[DFT (r2SCAN)] Ge [#227], under equibiaxial tensile strain in the (111) plane, relaxed along the normal: E_strain at 24% biaxial strain = 735.1 meV atom⁻¹
[DFT (r2SCAN)] amorphous InGaZnO4 of low density (5.24 g/cm³), O atom (bonded to 3 In and 1 Ga; 2.76 Å from the defect) at an O vacancy holding two H (charge +2; as one H on metal and a hydroxyl; the missing O was bonded to 2 Ga and 1 Zn; nearest metals Ga at 1.9 Å, Ga at 1.9 Å, Zn at 2.6 Å, In at 3.6 Å and Ga at 3.8 Å) (remark: not checked against measurements; a learned potential made the glass; without the cell's charged background, about 0.2 eV higher per unit of positive charge; with the core hole its sign may differ): O 1s XPS binding energy shift (initial-state approximation) referenced to the mean of all O sites in the defect-free film = 0.49 eV, initial-state O 1s core-level shift (CLS) from the same atom's binding energy in the pristine structure = 0.14 eV
[LAK on r²SCAN geometries] amorphous In-Ga-Zn oxide (In:Ga:Zn = 1:3:2), H atom (neighbours Zn at 1.64 Å (which has 3 O), Ga at 1.80 Å (4 O); nearest O at 2.51 and 2.56 Å) at an O vacancy holding one H (charge 0; as H on metal; the missing O was bonded to 1 In, 1 Ga and 2 Zn; nearest metals Ga at 1.6 Å, Zn at 1.9 Å, In at 2.6 Å, Zn at 2.6 Å and Zn at 3.6 Å) (remark: not checked against measurements; a learned potential made the glass; it may ionize in a larger cell; this form is never the stable one in HSE06): ¹H isotropic hyperfine coupling constant = 6.5 MHz, ¹H A-tensor principal value (smallest by absolute value) = 5.2 MHz, intermediate-magnitude principal value of the ¹H hyperfine tensor = 5.9 MHz, principal hyperfine parameter A_ii of ¹H (largest in magnitude) = 8.5 MHz
[HSE06 on r²SCAN+rVV10 geometries] Mg/Sn co-doped zinc-blende AlN (12.5% Mg and 12.5% Sn, as fractions of cation sites), relaxed lattice parameters and positions (zero stress), one Al36Mg6Sn6N48 SQS, no configurational averaging (remark: not checked against measurements): total energy relative to the wurtzite structure = 21.7 meV per formula unit
[r²SCAN with semicore states] amorphous InGaZnO_x (In/Ga/Zn molar ratio 3/1/2), O atom (bonded to 3 In and 1 Zn at 2.10 to 2.19 Å), quenched, defect-free, sample ID 3 (remark: such values missed their lab check; a learned potential made the glass): ¹⁷O quadrupolar coupling constant C_Q = -1.20 MHz
[rev-vdW-DF2] single F_Mo defect on a site 0.7 Å under the stepped (321) surface of Mo, fluorine relaxes away from the ideal site (remark: this method missed its lab check on pure metals; metastable, as the impurity lies lower away from the site): incorporation energy of F in place of Mo (F supplied by gaseous HF minus ½ H2, displaced atom going to crystalline Mo) = 0.06 eV, E_seg (vs. equivalent site 4.0 Å deep, negative when this site is preferred) = -3.60 eV
[hybrid DFT (HSE06)] free-standing SnO monolayer with Sn at the O site (remark: the same atoms are lower as another defect; an unsure charge correction; such values missed their lab check): (2+/+) charge transition level above the VBM = 0.33 eV, (2+/+) charge transition level below the CBM = 3.66 eV, charge-state transition energy E(+2/+1) on the absolute vacuum scale = -5.77 eV
[ωB97M-V/SMD//B3LYP-D4 with 12 explicit outer waters plus a DLPNO-CCSD(T) correction found without them] reaction of [NbO(OH)4(H2O)]⁻ with H4SiO4 in water to give [NbO(H3SiO4)(OH)3(H2O)]⁻ and H2O, ligand, in any protonation state: silicate (remark: not checked against measurements, and ωB97M-V/SMD's mean absolute error on binding constants is 1.8 log units): log10(K_eq) at T = 25 °C = 2.1
[B2GP-PLYP-D3(BJ)//ωB97X-D3(BJ)] gaseous CoI(CO), name: carbonyliodocobalt (remark: not checked against measurements): adiabatic electron affinity E_ea = 1.41 eV
[DD-PBE0] F_O defect in a-In-Zn-O (In/Zn = 1/2), O site with bond lengths of 2.02, 2.04 Å (O–Zn) and 2.09, 2.16 Å (O–In) before defect formation, ε_F at the CBM, μ = ½E(F2) and ½E(O2) (remark: a learned potential made the glass; not checked against measurements; one site in one model): energy of formation for charge state +1 = -1.19 eV
[one-shot HSE06 on r²SCAN+rVV10 orbitals and geometries] vacuum-separated ZrO2 (010) slab containing 6 cation planes and constructed from the antipolar orthorhombic structure (space group Pbca), planes indexed in a 10.1 Å × 5.3 Å × 5.1 Å cell, no surface passivation, after in-plane cell relaxation, using pre-relaxation areas (remark: not checked against measurements; the k-mesh can miss a band edge): ionisation potential averaged over the two faces = 8.89 eV, mean electron affinity of the two faces = 4.04 eV, computed VBM–CBM gap (counting any surface states) = 4.86 eV
[ωB97M-V/SMD//B3LYP-D4] Ge(GeH3)(OH)2-H + HO2⁻ reaction (aqueous Ge–H oxidation, Ge cluster model), explicit solvation by 3 extra waters, 1 molar etchant, oxidation in more than one elementary step (remark: this method missed its lab check; the change with temperature is unreliable; probably too high, as this functional overestimates saddles with a long O-O bond; ωB97M-V's barriers for Ge and SiGe are far above those from measured etch rates): Gibbs free energy barrier at 80 °C (largest rise from the reactants or any preceding minimum) = 116.4 kJ mol⁻¹, base-10 logarithm of the per-bond Eyring rate in s⁻¹ at 80 °C and an etchant concentration of 1 mol L⁻¹ = -4.4
[HSE06 on r²SCAN+rVV10 geometries] 180° domain wall on the (11-20) plane in wurtzite AlN, {11-20} inversion domain boundary, biaxially strained by -4% in the plane normal to [0001] (remark: not checked against measurements; small changes of the gap are unreliable): computed VBM–CBM gap (of a single domain, on the supercell's k-mesh) = 6.05 eV, computed VBM–CBM gap (with the walls, on the supercell's k-mesh) = 6.18 eV, VBM position relative to the single-domain VBM = -0.06 eV, E_c − E_c(single domain) = 0.06 eV
[harmonic transition-state theory on rev-vdW-DF2] reaction Ru(C2H5)(Cp)* → Ru(Cp)* + C2H5* on Ru(10-11) (remark: this method missed its lab check on barriers; the barrier may be far too high, as the path may not begin at the reactant's lowest pose): log10 k_f(200 °C) in s⁻¹ = 4.3, log10 k_f(300 °C) in s⁻¹ = 5.9, log10 k_f(400 °C) in s⁻¹ = 6.9, common logarithm of the rate constant of the back reaction in s⁻¹ per site, at 300 °C and unit coverages = 2.2
[optB88-vdW//r²SCAN+rVV10] a-SiO2 with 4.1 F/nm², reaction Mo(CO)6 → Mo(CO)5* + CO, simulation cell cross-section 1.45 nm² (remark: not checked against measurements; one patch of a glass that a learned potential made; the slab has a lower form): energy change of reaction from isolated reactants to adsorbed products = 0.69 eV, overall reaction energy, separated reactants to separated products = 0.85 eV, desorption energy E_des of the gas-phase product = 0.16 eV
[DD-r²SCAN] 4H-SiC, W interstitial (W_{i}), minimum-energy configuration at every charge state (remark: not checked against measurements): Ω_rel for q = +2 with E_F at the valence-band maximum = 15.7 Å³, relaxation volume in charge state +2 with the Fermi level at the conduction band minimum = 16.7 Å³, sensitivity of the defect formation energy to biaxial tensile strain in the (001) plane, charge state +2, electron chemical potential at the VBM = -472 meV/%, lowest slope of formation energy vs. tensile strain among defect orientations, uniaxial stress along [100], charge +2, Fermi level at the valence band maximum = -194 meV/%, max. dE_f/dε over orientations (uniaxial stress ∥ [100], tensile ε > 0, q = +2, E_F = E_VBM) = -185 meV/%
[rev-vdW-DF2] SiOC(CF3)(CHC(CF3)(O)) adsorbate on Rh(211): largest C-F bond length inside the adsorbate = 1.36 Å
[harmonic transition-state theory on RPBE//rev-vdW-DF2] the reaction CH3CH(CH3)NC(CH3)NC(CH3)CH3* → CH3CH(CH3)NC(CH3)NC(CH2)CH3* + H* on Al/Ni-terminated NiAl(110) (remark: the reactant is unbound in this method, so this means little): log10 k_f(200 °C) in s⁻¹ = 5.5, log10 k_f(300 °C) in s⁻¹ = 6.8, log10 k_f(400 °C) in s⁻¹ = 7.8
[ωB97M-V/SMD//B3LYP-D4] Si–H bond scission by HF2⁻(aq) in the SiGe model cluster SiH(GeH3)F–H, microsolvated by 3 extra waters, 1 mol/L etchant, associative route (remark: this method missed its lab check): G(reactant complex) − G(separated reactants) at 25 °C = 27.9 kJ mol⁻¹, free energy of the adduct intermediate relative to the isolated reactants at 25 °C = 7.1 kJ mol⁻¹, G(TS2) − G(separated reactants) for the Si–H bond-breaking and H-transfer step at 25 °C = 57.5 kJ mol⁻¹, relative free energy of the product complex (PC) at 25 °C, with the sum of the isolated reactants set to zero = -98.9 kJ mol⁻¹
[DFT (r2SCAN)] Si [#227], shear plane (001), shear direction [100], remaining stresses zero (remark: not checked against measurements; approximate; only a few wavevectors were tested): Cauchy stress at the first lattice instability (elastic type) = 14.8 GPa, shear strain (engineering) at the first loss of stability = 24.3 %
[RPBE//rev-vdW-DF2] CCN* → CN* + C* on Si-terminated TaSi2(10-12) (remark: the surface itself rearranges): activation energy from the adsorbed reactant = 1.37 eV
[DFT (PBEsol)] SrTiO3 (perovskite, 4 f.u. cell, 1 La in place of Sr, 1 Al in place of Ti), lowest arrangement found, (001) film clamped to the lattice of SrVO3, space group P2, pseudocubic axes a ≤ b, single domain at 0 K and fixed strain (remark: the same calculation in r2SCAN+rVV10 missed its lab check; for one orientation of the dopants; omits the quantum motion that keeps real SrTiO3 non-polar): large-signal ε_r (E ⊥ film plane, ±1 MV/cm) = 74.7, out-of-plane induced polarization at 1 MV/cm (stiffer sense) = 6.45 μC/cm², energy density ∫E dP on charging to 1 MV/cm in the stiffer of the two out-of-plane directions = 3.14 J/cm³
[TASK] hydrogen interstitial near the interface between monoclinic HfO2(001) and amorphous SiO2, within amorphous SiO2, 0.9 Å off interface 1, attached to 1 O in charge state q = +1, to 1 Si in charge state q = -1 (remark: one site in one model; a metastable level in HSE06; the H stays a proton, with its electrons on the stack's own atoms; the same calculation in HSE06 missed its lab check): thermodynamic transition level ε(0/-1) referenced to the valence band maximum of monoclinic HfO2 = 2.17 eV
[ωB97M-V//PBE0-D3(BJ)] gas-phase reaction Co(MeCp)(CO)2 + NH3 → Co(NH2)(CO)2 + MeCpH (remark: not checked against measurements; the products need a change of spin; the barrier from the reactants' complex may be much higher): H_TS − ΣH(separated reactants) at 298 K, one step = 190.6 kJ mol⁻¹, Gibbs free energy of activation at 298 K and 1 bar (one step, relative to separated reactants) = 235 kJ mol⁻¹, Gibbs free energy of activation at 500 K and 1 bar (one step, relative to separated reactants) = 266 kJ mol⁻¹, Gibbs free energy of activation at 700 K and 1 bar (one step, relative to separated reactants) = 297 kJ mol⁻¹
[DFT (r2SCAN)] amorphous InGaZnO_x (In/Ga/Zn molar ratio 1/4/1), O atom (bonded to 3 Ga; 3.44 Å from the defect) at an O vacancy (charge +2; the missing O was bonded to 1 In and 2 Ga; nearest metals Ga at 1.7 Å, Ga at 2.1 Å, In at 2.8 Å, Zn at 3.0 Å and Ga at 3.4 Å) (remark: not checked against measurements; a learned potential made the glass; without the cell's charged background, about 0.2 eV higher per unit of positive charge; with the core hole its sign may differ): O 1s XPS binding energy shift (initial-state approximation) referenced to the mean of all O sites in the defect-free film = 0.86 eV, initial-state O 1s core-level shift (CLS) from the same atom's binding energy in the pristine structure = -0.08 eV
[harmonic transition-state theory on RPBE//rev-vdW-DF2] dissociation of adsorbed SiCl2 into adsorbed SiCl and Cl on Cu(111): log10 k_f(200 °C) in s⁻¹ = 7.4, log10 k_f(300 °C) in s⁻¹ = 8.3, log10 k_f(400 °C) in s⁻¹ = 8.9, common logarithm of the rate constant of the back reaction in s⁻¹ per site, at 300 °C and unit coverages = 9.6, log10 of the reactive uptake coefficient per gas-surface collision at T = 300 °C = 0.0
[r²SCAN+rVV10] Si2Cl6 adsorbate on a bare α-Al2O3(0001) slab, molecular adsorption, coverage 0.73 nm⁻² (remark: at best metastable, as a reacted form is lower in r2SCAN+rVV10): E_def,surf = 0.15 eV, E_def(adsorbate) = 0.17 eV, interaction term of the adsorption energy, with adsorbate and surface in their deformed geometries = -1.33 eV, adsorption energy contribution from nonlocal vdW correlation = -0.53 eV
[B2GP-PLYP-D3(BJ)//ωB97X-D3(BJ)] gas-phase electron-impact dissociative ionization e + CH3F → CH3⁺ + F + 2e (remark: this method's mean absolute error is over its lab check's limit): thermochemical onset at 0 K = 14.39 eV
[scalar-relativistic r²SCAN] neon–krypton neutral-atom pair in isolation, lowest electronic state found, positive when Kr carries the partial positive charge: net electric dipole at a pair distance of 1.6 Å = -2.19 D, net electric dipole at a pair distance of 1.8 Å = -1.40 D, net electric dipole at a pair distance of 2 Å = -0.85 D, net electric dipole at a pair distance of 2.2 Å = -0.51 D, net electric dipole at a pair distance of 2.4 Å = -0.30 D, net electric dipole at a pair distance of 2.6 Å = -0.17 D
[PBE0-D3(BJ)] the gas-phase reaction Sn(CH2tBu)Cl3 → SnCl3 + CH2tBu: BDE at 298 K = 270.0 kJ mol⁻¹, molar reaction entropy Δ_rS_m at 298 K and 1 bar = 195 J/(mol K)
[DFT (r2SCAN)] additional cobalt atom in the amorphous Al2O3 matrix, q = 0, mean over supercells (remark: not checked against measurements; a learned potential made the glass; charge or spin leaves the guest in some cells): E_m for migration 10 Å away from the lowest-energy site = 2.13 eV
[RPBE on rescaled rev-vdW-DF2 geometries] subsurface interstitial F under the Al-terminated γ-TiAl(110) surface, indices of the four-atom cell, 1.5 F atoms/nm², most stable site 2.15 to 5 Å deep (remark: the same calculation in rev-vdW-DF2 missed its lab check on pure metals): energy of absorption per F atom from HF gas, releasing ½ H2 gas (negative for exothermic uptake) = 1.35 eV, E_rel with respect to F_ads = 2.63 eV